{"formula": "H-transfer step from adsorbed CH3C(O)O to the Rh(211) surface, CH3C(O)O* → CH2C(O)O* + H*", "xc": "optB88-vdW//rev-vdW-DF2", "remark": "the same calculation in rev-vdW-DF2 missed its lab check", "activation barrier relative to the adsorbed reactant [eV]": 1.16}
{"formula": "N-transfer step from adsorbed MoN(CO) to the Mo(110) surface, MoN(CO)* → Mo(CO)* + N*", "xc": "rev-vdW-DF2", "remark": "this method missed its lab check", "activation barrier relative to the adsorbed reactant [eV]": 0.63}
{"formula": "elementary step CH3CH2CH3* + * → CH3CHCH3* + H* on Al3Ti(110) with Al termination", "xc": "rev-vdW-DF2", "remark": "this method missed its lab check", "activation barrier relative to the adsorbed reactant [eV]": 1.55, "transition-state energy referenced to the vapor-phase reactant [eV]": 1.28}
{"formula": "reaction Si2H6* → 2 SiH3* on Si-terminated C49-TiSi2(021) (axes a < c < b)", "xc": "optB88-vdW//rev-vdW-DF2", "remark": "the same calculation in rev-vdW-DF2 missed its lab check; the path may rise further; only an estimate, as no saddle converged; further bonds break past the saddle", "activation barrier relative to the adsorbed reactant [eV]": 0.17, "transition-state energy referenced to the vapor-phase reactant [eV]": -0.22}
{"formula": "reaction AlH2(acac)* → AlH(acac)* + H* on Al/Rh-terminated RhAl(110)", "case": "acac: acetylacetonate", "xc": "rev-vdW-DF2", "remark": "this method missed its lab check", "activation barrier relative to the adsorbed reactant [eV]": 0.04, "transition-state energy referenced to the vapor-phase reactant [eV]": -3.16}
{"formula": "the reaction CH3CH2CHC* → CH3CHCHC* + H* on Si-terminated tetragonal WSi2(112)", "xc": "rev-vdW-DF2", "remark": "this method missed its lab check", "activation barrier relative to the adsorbed reactant [eV]": 0.52}
{"formula": "the reaction Si(CH3)2(OC(CH3)(CHC(CH3)(O)))* → Si(CH3)(OC(CH3)(CHC(CH3)(O)))* + CH3* on Ru(0001)", "xc": "rev-vdW-DF2", "remark": "this method missed its lab check", "activation barrier relative to the adsorbed reactant [eV]": 0.27}
{"formula": "reaction Al(MeCp)I* → Al(MeCp)* + I* on Al/Sc-terminated Al3Sc(111)", "xc": "RPBE//rev-vdW-DF2", "remark": "an adsorbate has partly split", "activation barrier relative to the adsorbed reactant [eV]": 0.00}